Q: What does r²SCAN with spin–orbit coupling give for hole-type charge carriers in Na₂Sb₂(C₂O₄)F₆ in C2/c?
A: The Seebeck coefficient at 600 K (doping 1e+18 per cm³) is 743 μV/K, the Seebeck coefficient at 600 K (doping 1e+19 per cm³) is 545 μV/K, the Seebeck coefficient at 600 K (doping 1e+20 per cm³) is 348 μV/K and the Seebeck coefficient at 600 K (doping 1e+21 per cm³) is 161 μV/K.

Task: estimate the r²SCAN with spin–orbit coupling result for negative charge carriers (e⁻) in Sr₂MgAsP in Cmc2₁.
Answer: Seebeck coefficient at 600 K (doping 1e+18 per cm³) -508 μV/K, Seebeck coefficient at 600 K (doping 1e+19 per cm³) -313 μV/K, Seebeck coefficient at 600 K (doping 1e+20 per cm³) -147 μV/K and Seebeck coefficient at 600 K (doping 1e+21 per cm³) -69 μV/K

Q: What does r²SCAN with spin–orbit coupling give for negative charge carriers (e⁻) in alpha-cristobalite gallium orthophosphate?
A: The Seebeck coefficient at 600 K (doping 1e+18 per cm³) is -501 μV/K, the Seebeck coefficient at 600 K (doping 1e+19 per cm³) is -306 μV/K and the Seebeck coefficient at 600 K (doping 1e+20 per cm³) is -130 μV/K.

Q: What does HSE06 with spin–orbit coupling give for hole-type charge carriers in BaPdAs₂ in Cmcm?
A: The Seebeck coefficient at 600 K (doping 1e+18 per cm³) is 2 μV/K, the Seebeck coefficient at 600 K (doping 1e+19 per cm³) is 2 μV/K, the Seebeck coefficient at 600 K (doping 1e+20 per cm³) is 2 μV/K and the Seebeck coefficient at 600 K (doping 1e+21 per cm³) is 2 μV/K.

Task: estimate the r²SCAN with spin–orbit coupling result for negative charge carriers (e⁻) in tetragonal CsPb₂Cl₅.
Answer: Seebeck coefficient at 600 K (doping 1e+18 per cm³) -648 μV/K, Seebeck coefficient at 600 K (doping 1e+19 per cm³) -450 μV/K, Seebeck coefficient at 600 K (doping 1e+20 per cm³) -257 μV/K and Seebeck coefficient at 600 K (doping 1e+21 per cm³) -108 μV/K

Task: estimate the HSE06 with spin–orbit coupling result for hole-type charge carriers in LiSrBi in Pnma.
Answer: Seebeck coefficient at 600 K (doping 1e+18 per cm³) 393 μV/K, Seebeck coefficient at 600 K (doping 1e+19 per cm³) 236 μV/K and Seebeck coefficient at 600 K (doping 1e+20 per cm³) 98 μV/K

Q: What does r²SCAN with spin–orbit coupling give for hole-type charge carriers in ZnSnSbAs in Cc (remark: The undoped crystal's own electrons and holes change the coefficient by 10 μV/K or more up to 10¹⁸ per cm³ at 300 K, up to 10¹⁹ at 600 K and up to 10¹⁹ at 900 K, and the second set's often at heavier doping and lower temperature too. Those values, of which some even have their sign reversed, hang on the gap, and on giving electrons and holes the same relaxation time. r2SCAN usually makes a gap too narrow. HSE06 gives these bands a gap of 0.45 eV)?
A: The Seebeck coefficient at 600 K (doping 1e+18 per cm³) is -15 μV/K, the Seebeck coefficient at 600 K (doping 1e+19 per cm³) is 243 μV/K, the Seebeck coefficient at 600 K (doping 1e+20 per cm³) is 138 μV/K and the Seebeck coefficient at 600 K (doping 1e+21 per cm³) is 58 μV/K.

Task: estimate the HSE06 with spin–orbit coupling result for negative charge carriers (e⁻) in aluminum trifluoride in Pm3̄m.
Answer: Seebeck coefficient at 600 K (doping 1e+18 per cm³) -508 μV/K, Seebeck coefficient at 600 K (doping 1e+19 per cm³) -312 μV/K and Seebeck coefficient at 600 K (doping 1e+20 per cm³) -134 μV/K

Task: estimate the HSE06 with spin–orbit coupling result for electrons in Mg2AsN3 in Cmc21.
Answer: Seebeck coefficient at 600 K (doping 1e+18 per cm³) -425 μV/K, Seebeck coefficient at 600 K (doping 1e+19 per cm³) -233 μV/K and Seebeck coefficient at 600 K (doping 1e+20 per cm³) -80 μV/K

Q: What does HSE06 with spin–orbit coupling give for hole-type charge carriers in HgCd₂Se₃ in Cc?
A: The Seebeck coefficient at 600 K (doping 1e+18 per cm³) is 592 μV/K, the Seebeck coefficient at 600 K (doping 1e+19 per cm³) is 396 μV/K, the Seebeck coefficient at 600 K (doping 1e+20 per cm³) is 210 μV/K and the Seebeck coefficient at 600 K (doping 1e+21 per cm³) is 83 μV/K.

Q: What does r²SCAN with spin–orbit coupling give for negative charge carriers (e⁻) in tetragonal palladium(II) sulfide (remark: The undoped crystal's own electrons and holes change the coefficient by 10 μV/K or more up to 10¹⁸ per cm³ at 300 K, up to 10¹⁹ at 600 K and up to 10²⁰ at 900 K, and the second set's often at heavier doping and lower temperature too. Those values hang on the gap, and on giving electrons and holes the same relaxation time. r2SCAN usually makes a gap too narrow. HSE06 gives these bands a gap of 0.87 eV)?
A: The Seebeck coefficient at 600 K (doping 1e+18 per cm³) is -107 μV/K, the Seebeck coefficient at 600 K (doping 1e+19 per cm³) is -125 μV/K and the Seebeck coefficient at 600 K (doping 1e+20 per cm³) is -112 μV/K.

Q: What does r²SCAN with spin–orbit coupling give for negative charge carriers (e⁻) in silver metaborate in C2/c?
A: The Seebeck coefficient at 600 K (doping 1e+18 per cm³) is -564 μV/K, the Seebeck coefficient at 600 K (doping 1e+19 per cm³) is -366 μV/K, the Seebeck coefficient at 600 K (doping 1e+20 per cm³) is -181 μV/K and the Seebeck coefficient at 600 K (doping 1e+21 per cm³) is -56 μV/K.

Q: What does r²SCAN with spin–orbit coupling give for negative charge carriers (e⁻) in BiAs₃S₆ in P2₁/m (remark: The undoped crystal's own electrons and holes change the coefficient by 10 μV/K or more up to 10¹⁸ per cm³ at 900 K, and the second set's often at heavier doping and lower temperature too. Those values hang on the gap, and on giving electrons and holes the same relaxation time. r2SCAN usually makes a gap too narrow. HSE06 gives these bands a gap of 1.26 eV)?
A: The Seebeck coefficient at 600 K (doping 1e+18 per cm³) is -568 μV/K, the Seebeck coefficient at 600 K (doping 1e+19 per cm³) is -371 μV/K, the Seebeck coefficient at 600 K (doping 1e+20 per cm³) is -178 μV/K and the Seebeck coefficient at 600 K (doping 1e+21 per cm³) is -57 μV/K.

Task: estimate the r²SCAN with spin–orbit coupling result for holes in Na2MgPb in P63/mmc (remark: The undoped crystal's own electrons and holes change the coefficient by 10 μV/K or more up to 10²⁰ per cm³ at 300 K, up to 10²⁰ at 600 K and up to 10²⁰ at 900 K, and the second set's often at heavier doping and lower temperature too. Those values, of which some even have their sign reversed, hang on the overlap, and on giving electrons and holes the same relaxation time. r2SCAN can close a real gap. HSE06 gives these bands no gap).
Answer: Seebeck coefficient at 600 K (doping 1e+18 per cm³) -6 μV/K, Seebeck coefficient at 600 K (doping 1e+19 per cm³) -4 μV/K, Seebeck coefficient at 600 K (doping 1e+20 per cm³) 9 μV/K and Seebeck coefficient at 600 K (doping 1e+21 per cm³) 39 μV/K

Q: What does HSE06 with spin–orbit coupling give for negative charge carriers (e⁻) in YIrGe₂ in Immm?
A: The Seebeck coefficient at 600 K (doping 1e+18 per cm³) is -10 μV/K, the Seebeck coefficient at 600 K (doping 1e+19 per cm³) is -10 μV/K, the Seebeck coefficient at 600 K (doping 1e+20 per cm³) is -10 μV/K and the Seebeck coefficient at 600 K (doping 1e+21 per cm³) is -9 μV/K.

Task: estimate the HSE06 with spin–orbit coupling result for hole-type charge carriers in Mg₃PN in P4/mbm.
Answer: Seebeck coefficient at 600 K (doping 1e+18 per cm³) 580 μV/K, Seebeck coefficient at 600 K (doping 1e+19 per cm³) 383 μV/K, Seebeck coefficient at 600 K (doping 1e+20 per cm³) 197 μV/K and Seebeck coefficient at 600 K (doping 1e+21 per cm³) 79 μV/K